At the DFT-PBEsol level, a neutral Pd vacancy (next to 6 Ni and 6 Pd) in Pd3Ni2 in C2/c (30-atom cell) shows an electronic density of states near the Fermi level (within about 0.4 eV) of 1.485 states/eV per atom, a spin polarisation in the vicinity of the Fermi level of -53.76 %, a total spin moment per cell of 14.9 μ_B and a maximum local spin moment of 0.881 μ_B.
According to DFT-PBEsol, cubic Zn4Au8Fe3Mn in Pm-3m has an electronic density of states near the Fermi level (within about 0.4 eV) of 0.679 states/eV per atom, a spin polarisation in the vicinity of the Fermi level of -58.01 %, a maximum local spin moment of 3.740 μ_B, a magnetocrystalline anisotropy per atom (positive favours an easy axis over an easy plane) of 0.000 meV per atom, a magnetocrystalline anisotropy constant K (K > 0 for an easy axis) of 0.000 MJ/m³ and a local orbital moment on the most magnetic species of -0.018 μ_B.
At the DFT-HSE06 level, trigonal Sn2Pd6P in P31m shows an electronic density of states near the Fermi level (within about 0.4 eV) of 0.206 states/eV per atom.
According to LAK, tetragonal AgTl5O2S in P4/mmm has an electronic density of states near the Fermi level (within about 0.4 eV) of 0.147 states/eV per atom.
According to DFT-r2SCAN, the Ag_Pt defect (next to 2 Ga and 10 Pt) in tetragonal GaPt8 in I4/mmm (1 of 24 replaced) has an electronic density of states near the Fermi level (within about 0.4 eV) of 0.872 states/eV per atom.
According to DFT-PBEsol, the Al_Ni defect in tetragonal spinel Cr2NiO4 (1 of 4 replaced) (remark: doubtful) has an electronic density of states near the Fermi level (within about 0.4 eV) of 0.419 states/eV per atom, a spin polarisation in the vicinity of the Fermi level of 93.36 %, a total spin moment per cell of 19 μ_B and a maximum local spin moment of 2.466 μ_B.
At the mBEEF level, the Rh_W defect in β-WP2 (1 of 12 replaced) shows an electronic density of states near the Fermi level (within about 0.4 eV) of 0.189 states/eV per atom.
According to DFT-HSE06, trigonal Pd2TeSe6 in P-31m has an electronic density of states near the Fermi level (within about 0.4 eV) of 0.365 states/eV per atom.
At the DFT (LDA) level, the Cd_Mg defect in orthorhombic La4Mg3 in Cmmm (1 of 12 replaced) shows an electronic density of states near the Fermi level (within about 0.4 eV) of 1.339 states/eV per atom.
According to DFT-HSE06, the O_N defect in tetragonal Zr4YN4 in I4/m (1 of 16 replaced) has an electronic density of states near the Fermi level (within about 0.4 eV) of 0.288 states/eV per atom.
At the DFT-PBEsol level, the Pb_In defect in B1 InAs (1 of 16 replaced) shows an electronic density of states near the Fermi level (within about 0.4 eV) of 0.529 states/eV per atom.
According to r²SCAN+rVV10, the Be_Co defect in cubic CoFe2Ge in F-43m (1 of 8 replaced) has an electronic density of states near the Fermi level (within about 0.4 eV) of 0.537 states/eV per atom, a spin polarisation in the vicinity of the Fermi level of -24.22 % and a maximum local spin moment of 2.877 μ_B.
According to vdW-DF3-opt2, the neutral Zr_Hf defect (next to 9 Hf and 5 Pd) in tetragonal ordered Hf1.5Zr0.5Pd in P4mm (24-atom simulation cell) has an electronic density of states near the Fermi level (within about 0.4 eV) of 0.674 states/eV per atom.
At the DFT (LDA) level, the In_Sn defect (site 1 of 6) in monoclinic ordered Sn0.6Ge0.4 in C2 (1 of 18 replaced) shows an electronic density of states near the Fermi level (within about 0.4 eV) of 0.168 states/eV per atom.
According to HSE12s, orthorhombic TaCs2BrCl3I2 in Fmm2 (remark: doubtful: a missing or small moment may come from starting with too little spin, or none) has an electronic density of states near the Fermi level (within about 0.4 eV) of 0.330 states/eV per atom.
According to DFT-r2SCAN, rhombohedral AuCaBa2 in R3m has an electronic density of states near the Fermi level (within about 0.4 eV) of 1.057 states/eV per atom.
At the DFT-PBEsol level, Ti substituting for Sn in Cu2SnTe3 in Cm (1 in 5) shows an electronic density of states near the Fermi level (within about 0.4 eV) of 0.281 states/eV per atom, a spin polarisation in the vicinity of the Fermi level of 2.55 %, a total spin moment per cell of 0.234 μ_B and a maximum local spin moment of 0.163 μ_B.
At the DFT-r2SCAN level, the Pb_Al defect (site 2 of 2) in tetragonal Al3Zr12Mg in P4/mmm (1 of 6 replaced) shows an electronic density of states near the Fermi level (within about 0.4 eV) of 0.876 states/eV per atom.
At the r²SCAN+SOC level, a neutral Si vacancy in Ti3Ta3C4Si2 in P-3m1 (48-atom cell) shows an electronic density of states near the Fermi level (within about 0.4 eV) of 0.344 states/eV per atom.
At the DFT-r2SCAN level, MgCu2Zn6 in C2/m shows an electronic density of states near the Fermi level (within about 0.4 eV) of 0.252 states/eV per atom.
At the r²SCAN+SOC level, tetragonal In2Pt8P in P4/mmm shows an electronic density of states near the Fermi level (within about 0.4 eV) of 0.423 states/eV per atom.
According to DFT-PBEsol, the P_Si defect in monoclinic La4SiAs2Se in P2/m (x_P = 25%) (remark: doubtful: the average over energy may be far from the value at the Fermi level itself, and can even change the other way) has an electronic density of states near the Fermi level (within about 0.4 eV) of 0.286 states/eV per atom.
According to HISS, trigonal La2Ag2SiSn in P3m1 has an electronic density of states near the Fermi level (within about 0.4 eV) of 0.154 states/eV per atom.
According to r²SCAN+SOC, HfNiGa in P-62m has an electronic density of states near the Fermi level (within about 0.4 eV) of 0.360 states/eV per atom.